1. Na₄BiO₄Cl (space group C2/m, monoclinic): HSE06+D3 theoretical band gap 3.17 eV
2. Mn₂F₅ (space group Pc, monoclinic): r²SCAN+U fit to orders magnon bandwidth by the fit to orders 60 meV, Curie-Weiss temperature by the fit to orders 140 K, magnon speed by the fit to orders 5.2 km/s, mean-field Néel temperature by the fit to orders 276 K [lab value: Mn2F5 (phase not stated): Curie-Weiss temperature = -45 K (magnetic susceptibility)]
3. MnMo₂O₄ (space group P2, monoclinic): r²SCAN energy of formation -1.83 eV per atom
4. Zn₃Al₂S₆ (space group R3, rhombohedral): r²SCANh energy of formation -1.14 eV per atom